Calculated properties

When an O atom (neighbours Ga at 1.87 Å (which has 4 O), Ga at 2.03 Å (4 O), In at 2.21 Å (5 O), In at 2.28 Å (5 O); 2.63 Å from the defect) at interstitial H (charge -1; as H on metal; nearest metals Ga at 1.6 Å, In at 2.6 Å, Zn at 2.7 Å, In at 3.4 Å and Ga at 3.6 Å) in amorphous InGaZnO4 of low density (4.75 g/cm³) is calculated with r2SCAN ΔSCF (remark: not checked against measurements; a learned potential made the glass; usually not the lowest form at this charge; without the cell's charged background, about 0.2 eV higher per unit of positive charge), the O 1s core-level shift (CLS) from the mean O binding energy in the pristine film is 0.33 eV.